Simulation summary

* Si(100)-(2×1), with one H on each dimer atom, carrying the product of Si-H* + Ru(EtCp)(dmpd) → Si-Ru(EtCp)* + Hdmpd, H2 adsorbed, A = 1.18 nm² per cell: r2SCAN+rVV10 (remark: the reference surface relaxed to a lower form) nearest-neighbour distance from the molecule's H to surface Si 3.49 Å
* clean CoSi2(111) terminated by a Si-Co-Si trilayer, reaction Mo(CO)6 → Mo(CO)5* + CO*, A = 1.10 nm² per cell: rev-vdW-DF2//r2SCAN+rVV10 (remark: r2SCAN+rVV10 missed its lab check on barriers; a higher saddle may lie on the way; other bonds change too) E_TS relative to the separated reactants -0.29 eV
* (101)-oriented α-cristobalite SiO2 capped with 4.9 OCH3 per nm² of surface, reaction Mo(CO)6 → Mo(CO)5* + CO, A = 1.63 nm² per cell: r2SCAN+rVV10 (remark: this method missed its lab check on barriers; a lower, reacted state exists) activation barrier relative to the adsorbed state 1.33 eV
* hydroxylated wurtzite ZnO(0001) (5.6 bridging OH/nm²), reaction O-H* + Ru(EtCp)2 → O-Ru(EtCp)* + EtCpH (Ru(EtCp)2 = bis(ethylcyclopentadienyl)ruthenium) at a full inhibitor layer of butanethiol (bound by BuSH + OH* → C4H9S* + H2O; 5.5 per nm²), less one molecule per cell,, 10 Pa gas pressure, 1.44 nm² cell: transition-state theory on r2SCAN+rVV10 (remark: not checked against measurements; from a constrained structure, not a true saddle; the final products' energy is unknown; the polar slab has an unscreened field; with estimated vibrations) log10 of net reaction events per site per second at 150 °C, disregarding competing reactions -48.0, log10 of net reaction events per site per second at 250 °C, disregarding competing reactions -39.1, log10 of net reaction events per site per second at 350 °C, disregarding competing reactions -33.1